With HSEsol, we obtain for the CsNa<sub>2</sub>H<sub>3</sub>(100) surface (space group Immm, orthorhombic) (8.2-Å-thick slab) an electron affinity of 0.77 eV. With HSE06, we obtain for a Ni-on-Ag substitution in Mg<sub>4</sub>Pt<sub>2</sub>Ag (space group R-3m, rhombohedral) (1-in-4 replacement) a density of states within about 0.4 eV of the Fermi level of 0.304 states/eV per atom. With PBEsol, we obtain for a Ca-on-Mo substitution in wolframite-type nickel(II) molybdate (space group P2/c, monoclinic) (dopant: Ca, 12.5%) (remark: not the ground state) a net spin moment of the cell of 11.92 μB and a largest spin moment on one atom of 1.404 μB. With HISS, we obtain for the V<sub>3</sub>Ag<sub>2</sub>(110) surface (space group I4/mmm, tetragonal) (6.4-Å-thick slab) (remark: doubtful: it includes the strain energy of another functional's geometry) a surface energy of 1.77 J/m². With HSE06, we obtain for a Ga-on-Zn substitution (8-fold site) in Ir<sub>2</sub>AuZn<sub>3</sub> (space group C2/m, monoclinic) (1-in-12 replacement) a density of states within about 0.4 eV of the Fermi level of 0.143 states/eV per atom. Calculations on HfPt2Ni (space group P4/mmm) with vdW-DF-cx yield a density of states within about 0.4 eV of the Fermi level of 0.290 states/eV per atom. Calculations on a Hf-on-Ca substitution (14-fold site) in SrCa<sub>8</sub>Mg<sub>4</sub> (space group C2/m, monoclinic) (1-in-16 replacement) with N12 (remark: doubtful: it includes the strain energy of another functional's geometry) yield a substitution energy of 2.06 eV. With r2SCAN, we obtain for Sn<sub>2</sub>GeSe<sub>4</sub> (space group C2/m, monoclinic) a formation energy of -0.29 eV per atom.